First-principles data

hydroxylated wurtzite ZnO(0001) with a bridging OH density of 5.6 × 10¹⁴ cm⁻², surface Zn atom (bonded to 4 O; 1.3 Å below the adsorbate-free surface's top heavy atom; one of 2 alike) beside intact adsorbed CO2, coverage 0.92 × 10¹⁴ cm⁻² by r2SCAN ΔSCF on r2SCAN+rVV10 geometries (remark: the slab has an unscreened polarization field; a bond of the surface opens) → final-state term of ΔEB(Zn 2p3/2) relative to the substrate peak 0.20 eV